DFT results

compound & space group & case & theory & remark & result \\
\hline
dissociation of adsorbed W(CH₃) into W(CH₂)* and H* on Si-terminated t-WSi₂(112) (tetragonal) & - & - & harmonic transition-state theory on r2SCAN+rVV10//rev-vdW-DF2 & the same calculation in rev-vdW-DF2 missed its lab check on barriers; the barrier may be too low, as DFT didn't follow the whole path & log10(kf/s⁻¹) at 200 °C 4.5; log10(kf/s⁻¹) at 300 °C 5.7; log10(kf/s⁻¹) at 400 °C 6.6; 300 °C reverse rate constant per site at unit coverages, log10(k/s⁻¹) 5.6 \\
the gas-phase dissociative electron attachment e⁻ + SnCl2(NH2)2 → SnCl2(NH2)⁻ + NH2 & - & - & CCSD(T)//ωB97X-D3(BJ) & not checked against measurements & reaction threshold energy from thermochemistry at 0 K -0.33 eV \\
gaseous AlH2(OH)⁺ & - & doublet, cation of: dihydrido(hydroxo)aluminium & ωB97X-D3(BJ) & - & zero-point energy EZP 0.581 eV; smallest harmonic wavenumber 188 cm^-1; largest harmonic wavenumber 3995 cm^-1 \\
clean (110) surface of RuAl & - & Cl atom (bonded to Mo, and to Ru of the surface; one of 4 alike) of intact adsorbed MoCl5, coverage 1.00 × 10¹⁴ cm⁻² & r2SCAN+rVV10 & at best metastable, as a reacted form is lower & d(Cl–Mo) 2.45 Å; Cl–Ru bond length to the surface 2.37 Å; Δz above the uppermost heavy atom of the adsorbate-free surface 2.5 Å \\
gaseous AlH(NH2)2 & - & name: diamidohydridoaluminium & ωB97X-D3(BJ) & - & Al–H distance (center to ligand) 1.578 Å; Al–N distance (center to ligand) 1.773 Å; hydrogen–aluminum–nitrogen angle 120 degrees; angle subtended at Al by two N atoms 120 degrees \\
low-density a-InGaZnO₄ model with ρ = 5.24 g·cm⁻³ & - & O atom (bonded to 2 In and 1 Ga; 2.85 Å from the defect) at an O vacancy holding one H (charge +1; as H on metal; the missing O was bonded to 2 In and 1 Ga; nearest metals Ga at 1.8 Å, In at 2.3 Å, In at 2.4 Å, Ga at 3.3 Å and In at 3.4 Å) & r2SCAN & such values missed their lab check; a learned potential made the glass & ¹⁷O quadrupolar coupling constant C_Q 5.00 MHz; η (EFG) 0.56 \\
ring ligand loss from adsorbed Co(cyclo[C(CHCH₃)CHCHCHCH]) to give Co* and cyclo[C(CHCH₃)CHCHCHCH]* on the Si termination of CoSi₂(111) & - & - & r2SCAN+rVV10//rev-vdW-DF2 & this method puts whole depositions too far uphill & ΔE_rxn (species adsorbed separately) 0.69 eV \\
O-covered Mo(110) (0.50 ML, threefold sites, 2×1) & - & Mo atom (in Cl4Mo; bonded to 4 Cl, and to 2 O of the surface) of reacted MoCl5 (split into Cl4Mo (on Mo and O) and Cl (on Mo)), coverage 0.89 × 10¹⁴ cm⁻² & r2SCAN on r2SCAN+rVV10 geometries & other products may be lower & ground-state q_Bader(Mo) 1.86 e; Q_Bader of Mo (final state, incl. core-hole charge) 1.60 e; ground-state spin moment on the molybdenum atom -1.92 Bohr magnetons; on-site spin magnetic moment μs of Mo (XPS final state, with core hole) -2.55 Bohr magnetons; core-hole-induced increase in the adsorbate's Bader electron count (overestimates CT) 1.07 \\
gas-phase dissociation MoH2Cl4⁺ (in loosely held pieces) → MoH2Cl3 + Cl⁺ & - & - & ωB97M-V//ωB97X-D3(BJ) & not checked against measurements & E_diss at 0 K 7.49 eV \\
W-doped β-Ga₂O₃ (C2/m, 8.33% of Ga sites substituted, 3.2×10²¹ cm⁻³) & - & neutral impurity under periodic boundary conditions, site surrounded by 6 O, site-symmetry group m (Cs), cell held at the undoped r2SCAN lattice, without spin-orbit coupling & TASK on r2SCAN geometries & not checked against measurements & calculated mean energy of the second-lowest majority-spin impurity band in the gap (above the valence band edge) 3.80 eV; calculated bottom of the second-lowest majority-spin impurity band in the gap (above the valence band edge) 3.69 eV; calculated top of the second-lowest majority-spin impurity band in the gap (above the valence band edge) 3.87 eV; filling of the second-lowest majority-spin impurity band in the gap 100 %; share on W of the second-lowest majority-spin impurity band in the gap 79 %; 2nd-lowest majority-spin in-gap IB weight on W's neighbors 14 % \\
W_4 on clean TaC(100) & - & lowest-energy isomer identified, without surface reaction & PBEsol & the same calculation in r2SCAN+rVV10 missed its lab check & binding energy per atom relative to isolated adatoms (positive = bound) 2.16 eV; dissociation energy for loss of one atom as an isolated adatom 3.82 eV; E_form per atom (vs. bulk metal) 1.85 eV; per-atom atomisation energy of the adsorbed cluster into gas-phase atoms, leaving the clean slab 7.29 eV; fragmentation energy into adsorbed clusters of 2 and 2 atoms 3.44 eV \\
a-In-Ga-Zn-O (In:Ga:Zn = 5:1:3) containing an H_i defect & - & number of atoms: 168, sample index: 4 & DD-PBE0 + transition-state theory with r2SCAN prefactors & a learned potential made the glass; the activation energy is too high, to judge by measurements & log10 of the defect diffusion coefficient in cm²/s for charge state +1 at 100 °C -19.9; log10 of the defect diffusion coefficient in cm²/s for charge state +1 at 200 °C -16.2; log10 of the defect diffusion coefficient in cm²/s for charge state +1 at 300 °C -13.7; log10 of the defect diffusion coefficient in cm²/s for charge state +1 at 400 °C -12.0 \\
reaction 3 Ni(CH2CHCH2)2(g) + SiH4(g) → Ni3Si(s) + 5 CH3CHCH2(g) + CH2CCH2(g) & - & - & ωB97M-V with measured sublimation enthalpies and rev-vdW-DF2's formation energy of the solid & this method missed its lab check & ΔH_rxn(298 K) -7.11 eV \\
breakup of the free negative ion WOF₂⁻ into WF₂⁻ and O fragments & - & - & ωB97M-V//ωB97X-D3(BJ) & not checked against measurements; a ground state's spin is unsure & E_diss at 0 K 7.79 eV \\
rutile TiO2 with 1 Al for Ti and 1 interstitial H in 8 formula units & - & lowest arrangement found, (110) film clamped to the lattice of IrO2, space group P1, the ideal rutile cell's axes a ≤ b & r2SCAN+rVV10 & not checked against measurements; undoped rutile TiO2 comes out much too soft; includes local shifts around the defects & average polar shift of Ti in the a direction 0.013 Å; site-averaged Ti polar displacement δb 0.021 Å; mean Ti polar displacement ⟨uc⟩ 0.188 Å \\
C & Fd-3m & interstitial Zn, neutral & r2SCAN & - & on-site spring constant k_min of zinc in the most compliant direction 33.3 eV/Å²; on-site IFC of Zn (intermediate axis) 34.4 eV/Å²; on-site IFC of Zn (stiffest axis) 54.9 eV/Å² \\
a-In-Zn-O (cation ratio In:Zn = 1:1) & - & O atom (bonded to 3 In; 3.63 Å from the defect) at an O vacancy holding one H (charge +1; as H on metal; the missing O was bonded to 4 In; nearest metals In at 2.1 Å, In at 2.1 Å, In at 2.4 Å, In at 2.5 Å and In at 3.6 Å) & HSE06 on r2SCAN geometries & such values missed their lab check; a learned potential made the glass & ¹⁷O quadrupolar coupling constant C_Q 5.50 MHz \\
gaseous Cu(NEt2) & - & name: (diethylamido)copper & binary-encounter-Bethe (BEB) theory on Hartree-Fock orbitals with an ωB97M-V threshold & not checked against measurements; Hartree-Fock's electronic state may differ from DFT's & total ionization cross section at an incident electron energy of 8 eV 0.298 Å²; total ionization cross section at an incident electron energy of 10 eV 0.789 Å²; total ionization cross section at an incident electron energy of 12 eV 1.34 Å²; total ionization cross section at an incident electron energy of 15 eV 2.72 Å²; total ionization cross section at an incident electron energy of 20 eV 5.79 Å²; total ionization cross section at an incident electron energy of 30 eV 10.5 Å² \\
a-Al₂O₃ slab with 7.2 surface OH per nm² & - & Mo(CO)6 adsorbed on a full inhibitor layer of ethanol (bound by EtOH + OH* → C2H5O* + H2O; 5.4 per nm²), lateral cell area: 1.11 nm² & transition-state theory on optB88-vdW//r2SCAN+rVV10 & not checked against measurements; one patch of a glass that a learned potential made; the slab has a lower form; with estimated vibrations & activation energy for molecular desorption from the Arrhenius equation at 250 °C 0.65 eV; common logarithm of k_des in s⁻¹ for the molecularly adsorbed species leaving intact at 150 °C 8.6; common logarithm of k_des in s⁻¹ for the molecularly adsorbed species leaving intact at 250 °C 10.1; common logarithm of k_des in s⁻¹ for the molecularly adsorbed species leaving intact at 350 °C 11.1 \\
reaction RuO(OH)* + H* → RuO* + H₂O* on the Ru(0001) surface & - & - & RPBE//rev-vdW-DF2 & this method puts whole depositions too far uphill & ΔE_rxn (species adsorbed separately) 0.42 eV \\
the second transition state in the aqueous cleavage of the Zr-N bond of Zr(OH)3-NH2 (a cluster model of the oxidised surface of a nitride of Zr) by HCl & - & 3 further explicit waters, etchant at 1 mol/L, its parts already together, a path on which the metal first binds the new group; at this point: Zr-N breaks & B3LYP-D4/C-PCM & - & length of the Zr–N bond to the leaving group 3.206 Å; imag. freq. (abs. value) 86 cm^-1 \\
amorphous Si3N4 with 4.3 NH2 and 4.3 NH per nm² & - & isopropoxodimethylaluminium adsorbed, 1.16 nm² cell & r2SCAN+rVV10 & one patch of a glass that a learned potential made; the slab has a lower form & shortest distance from the molecule's Al to the surface's N 2.02 Å; shortest distance from the molecule's O to the surface's H 2.04 Å; Δd_max(Al–O)/d0 upon adsorption 4 %; net Bader charge on the adsorbed molecule 0.00 e \\
CsCl-type IrAl with a Σ3 (441)/(225)[1-10] asymmetric tilt grain boundary & - & - & PBEsol & not checked against measurements & work of separation into two free surfaces 3.55 J/m2 \\
W substituting for Al at the Σ5 (210)[001] symmetric tilt grain boundary in L12 Al3Sc & - & one solute atom per 1.12 nm² & r2SCAN & not checked against measurements & solute-induced change in the work of separation per solute atom in the Rice-Wang model, lowest-energy site on either fracture surface (negative = embrittling) 0.51 eV; solute-induced change in work of separation, with the solute at its most stable site on either fracture surface 0.07 J/m2; segregation energy at the free surface for the solute in its preferred site on either fracture surface, zero at a substitutional site in bulk Al₃Sc (negative = segregates) -0.33 eV \\